DFT results

Q: What does PBE give for Al5GaP6 [P31m]?
A: The elastic stiffness coefficient c33 is 169.5 GPa, the elastic stiffness coefficient c44 is 38.10 GPa, the VRH Poisson's ratio is 0.262, the Vickers hardness (empirical model) is 6.973 GPa, the longitudinal wave speed c_L in a polycrystal is 7.441 km/s and the S-wave velocity of the polycrystalline material is 4.225 km/s.

Q: What does r2SCAN give for InGaAlSb3 [P63mc]?
A: The elastic stiffness coefficient c33 is 110.1 GPa, the elastic stiffness coefficient c44 is 21.78 GPa, the VRH Poisson's ratio is 0.264, the Vickers hardness (empirical model) is 4.225 GPa, the longitudinal wave speed c_L in a polycrystal is 4.127 km/s and the S-wave velocity of the polycrystalline material is 2.336 km/s.

Q: What does rev-vdW-DF2 give for ordered W0.5Mo0.5Se2 [P-6m2]?
A: The elastic stiffness coefficient c33 is 50.04 GPa, the elastic stiffness coefficient c44 is 16.97 GPa and the VRH Poisson's ratio is 0.207.

Task: estimate the r2SCAN result for GeC [P3m1].
Answer: elastic stiffness coefficient c33 471.8 GPa, elastic stiffness coefficient c44 140.8 GPa, VRH Poisson's ratio 0.167, Vickers hardness (empirical model) 24.59 GPa, longitudinal wave speed c_L in a polycrystal 8.305 km/s and S-wave velocity of the polycrystalline material 5.253 km/s

Q: What does PBE give for Ag2ScAlO4 [P-3m1]?
A: The elastic stiffness coefficient c33 is 374.6 GPa, the elastic stiffness coefficient c44 is 16.69 GPa and the VRH Poisson's ratio is 0.347.

Task: estimate the PBE+D3(BJ) result for GeSSe [P-3m1].
Answer: elastic stiffness coefficient c33 33.48 GPa, elastic stiffness coefficient c44 10.39 GPa and VRH Poisson's ratio 0.275

Task: estimate the PBEsol result for GaAl2N3 [I-4m2].
Answer: elastic stiffness coefficient c33 277.1 GPa and elastic stiffness coefficient c44 168.6 GPa

Task: estimate the WC result for CaMg2Bi2 [P-3m1] (on the lattice of CaMg2Sb2).
Answer: elastic stiffness coefficient c33 74.52 GPa, elastic stiffness coefficient c44 32.72 GPa, VRH Poisson's ratio 0.266, longitudinal wave speed c_L in a polycrystal 3.790 km/s, S-wave velocity of the polycrystalline material 2.141 km/s and Debye characteristic temperature from elastic data 233.1 K

Q: What does PBEsol give for Zr3C [R-3c]?
A: The elastic stiffness coefficient c33 is 230.4 GPa and the elastic stiffness coefficient c44 is 57.09 GPa.

Q: What does revPBE give for ordered In0.5Sc0.5N [P4/mmm]?
A: The elastic stiffness coefficient c33 is 249.7 GPa and the elastic stiffness coefficient c44 is 126.0 GPa.

Q: What does PBEsol give for LiSbTe2 [R-3m]?
A: The elastic stiffness coefficient c33 is 49.74 GPa, the elastic stiffness coefficient c44 is 22.32 GPa, the VRH Poisson's ratio is 0.243, the longitudinal wave speed c_L in a polycrystal is 3.322 km/s, the S-wave velocity of the polycrystalline material is 1.936 km/s and the Debye characteristic temperature from elastic data is 212.2 K.

Task: estimate the PBEsol result for hexagonal ZnTe [P63mc].
Answer: elastic stiffness coefficient c33 98.79 GPa and elastic stiffness coefficient c44 19.51 GPa

Q: What does PBE give for Cd4HgSe5 [I-4]?
A: The elastic stiffness coefficient c33 is 56.27 GPa and the elastic stiffness coefficient c44 is 19.94 GPa.

Q: What does PBE give for ordered AlP0.5Sb0.5 [P-4m2]?
A: The elastic stiffness coefficient c33 is 96.52 GPa, the elastic stiffness coefficient c44 is 45.01 GPa, the VRH Poisson's ratio is 0.259, the Vickers hardness (empirical model) is 5.466 GPa, the longitudinal wave speed c_L in a polycrystal is 5.715 km/s and the S-wave velocity of the polycrystalline material is 3.260 km/s.

Task: estimate the PBEsol result for calcite-type ScBO3 [R-3c].
Answer: elastic stiffness coefficient c33 203.3 GPa, elastic stiffness coefficient c44 78.05 GPa, VRH Poisson's ratio 0.297, longitudinal wave speed c_L in a polycrystal 8.999 km/s, S-wave velocity of the polycrystalline material 4.833 km/s and Debye characteristic temperature from elastic data 746.4 K

Task: estimate the PBEsol result for CdCaO2 [P-4m2].
Answer: elastic stiffness coefficient c33 73.69 GPa, elastic stiffness coefficient c44 30.58 GPa, VRH Poisson's ratio 0.408, longitudinal wave speed c_L in a polycrystal 4.591 km/s, S-wave velocity of the polycrystalline material 1.806 km/s and Debye characteristic temperature from elastic data 238.6 K